{"formula": "amorphous Ga-Zn oxide (Ga:Zn = 2:1)", "case": "O atom (bonded to 2 Ga and 1 Zn; 2.85 Å from the defect) at an O vacancy holding one H (charge -1; as H on metal; the missing O was bonded to 3 Ga; nearest metals Ga at 1.7 Å, Ga at 1.8 Å, Ga at 2.2 Å, Zn at 2.9 Å and Ga at 3.1 Å)", "xc": "LAK on r2SCAN geometries", "remark": "such values missed their lab check; a learned potential made the glass; metals trap two of the electrons; the sign means little, as η is near 1", "oxygen-17 quadrupolar coupling C_Q [MHz]": 4.07}